Simulation summary

Calculations on orthorhombic Hf$_{2}$Ni$_{3}$Al$_{5}$(061) surface (space group Cmc2$_{1}$, No. 36) (nonmagnetic calculation) with DFT-r2SCAN yield a specific surface energy of 2.09 J m⁻².
Calculations on monoclinic IrSi$_{7}$O$_{16}$ (space group C2, No. 5) with r2SCAN, with HSE06's ε∞ yield a static dielectric constant of 4.4.
Calculations on YSiO (space group P4/nmm) with DFT-r2SCAN yield a heat of formation of -2.22 eV atom⁻¹.
Calculations on RhPt3 (space group I4/mmm) with DFT-r2SCAN yield a max. atomic moment of 0.98 Bohr magnetons, a saturation magnetic polarisation J$_{s}$ of 0.40 T, an absolute spin polarisation at the Fermi level of 7 % and an E(lowest non-FM order) − E(FM) of 48 meV per magnetic atom.
With DFT-r2SCAN, we obtain for cubic LiCa$_{4}$B$_{3}$N$_{6}$(100) surface (space group Im-3m, No. 229) (remark: may be polar) a specific surface energy of 1.73 J m⁻².
Calculations on a Se-site vacancy in orthorhombic Rb$_{2}$PdSe$_{2}$ (space group Immm, No. 71) with r2SCAN+rVV10, against HSE06's band edges yield a donor energy level below the bottom of the conduction band of 1.24 eV and a deepest defect transition level, from the nearer of the VBM and CBM of 0.59 eV.
With DFT-HSE06, we obtain for rhombohedral Ba$_{15}$CaZr$_{4}$Ti$_{12}$O$_{48}$ (space group R3m, No. 160) a magnetic moment per atom of 0.00 μB per atom.
Calculations on orthorhombic Er$_{2}$GaS (space group Cmcm, No. 63) with DFT-r2SCAN yield a mean atomic volume of 21.5 Å³ per atom.
With DFT-r2SCAN, we obtain for cubic Sc$_{2}$PdAg (space group Fm-3m, No. 225) a bulk modulus K of 105 GPa.
Calculations on tetragonal Ru$_{2}$WSi(001) surface (space group P4/mmm, No. 123) with DFT-r2SCAN yield a specific surface energy of 2.63 J m⁻².
With DFT-HSE06, we obtain for triclinic Cu$_{8}$AuGa$_{7}$O$_{16}$ (space group P1, No. 1) a calculated E$_{g}$ (direct) of 0.69 eV.
Calculations on cubic Nd$_{2}$Si$_{2}$O$_{7}$ (space group Fd-3m, No. 227) with DFT-HSE06 (remark: 4f levels left out) yield a calculated E$_{g}$ (direct) of 6.44 eV.
With DFT-r2SCAN, we obtain for Pm3Al (space group P63/mmc) a bulk modulus K of 47 GPa.
With DFT-HSE06, we obtain for orthorhombic Zn$_{3}$MoN$_{4}$ (space group Pmn2$_{1}$, No. 31) a calculated energy gap of 3.40 eV.
Calculations on cubic Ti$_{2}$WRe (space group Fm-3m, No. 225) with DFT-r2SCAN yield a calculated energy gap of 0.00 eV.
Calculations on orthorhombic La$_{2}$Ir$_{2}$Ga (space group Cmce, No. 64) with DFT-r2SCAN yield a density of 10.97 g/cm³, a formation energy with respect to competing phases of 30 meV atom⁻¹, a cohesive energy per atom of 5.81 eV atom⁻¹ and a DOS at the Fermi level of 0.77 per eV per atom.
With DFT-r2SCAN, we obtain for the (113) surface of ZrCu6Si2 (space group P4/mmm) a specific surface energy of 1.57 J m⁻².
Calculations on Br vacancy in HoSeBr (space group Pmmn) with a hydrogen-like model (on r2SCAN+rVV10's band mass) (remark: a hydrogen-like estimate; 4f levels left out) yield an E$_{C}$ − E$_{D}$ (DD-RSH-CAM) of 0.08 eV and a min(E$_{T}$ − E$_{V}$, E$_{C}$ − E$_{T}$) for the deepest defect level in DD-RSH-CAM of 0.08 eV.
Calculations on hexagonal ZnTi$_{3}$N$_{2}$(10-10) surface (space group P6$_{3}$/mmc, No. 194) with DFT-r2SCAN (remark: on (10−10), O next to Ti, H to Ti and Zn) yield a r2SCAN E$_{act}$ for H$_{2}$O_ads dissociation of 0.23 eV, a final-state energy for H$_{2}$O dissociation onto adjacent sites (r2SCAN) of -1.75 eV and a DFT-r2SCAN transition-state energy for bond cleavage in H$_{2}$O of -0.665 eV.
Calculations on TiSi2-type TiGe$_{2}$ with DFT-PBEsol yield a magnetic moment per atom of 0.00 μB per atom.
With a search for surface states (r2SCAN), we obtain for rhombohedral ZnIn$_{2}$SnO$_{6}$ (space group R3, No. 146) (face: (1 0 0)) a calculated band gap at the surface of 1.35 eV.
Calculations on triclinic Na$_{4}$TeO$_{5}$ (space group P-1, No. 2) with DFT-r2SCAN yield a high-frequency dielectric constant ε$_{∞}$ (r2SCAN) of 2.86.
Calculations on monoclinic Mg$_{5}$ZnO$_{6}$ (space group C2/m, No. 12) with HSE06 with spin-orbit coupling where it matters, at 300 K yield a conduction-band DOS effective mass from HSE06 of 0.35 m0.
With DFT-r2SCAN, we obtain for triclinic Zr$_{15}$N$_{16}$(13-1) surface (space group P-1, No. 2) a specific surface energy of 1.54 J m⁻².